crystal; symmetry; functional; result
Ba1 Sc2 Te4; Pnma; DFT (r2SCAN); "volumetric mass density 5.40 g cm⁻³; E_compound − E_competing phases -23 meV per atom; E_coh 4.40 eV atom⁻¹"
film of Ti3Se4(11-20) on Cu(110), lattice match 2; -; r2SCAN+rVV10; "work of interfacial separation 1.24 J m-2; shortest interfacial contact distance 2.29 Å; CPD -0.0902 eV"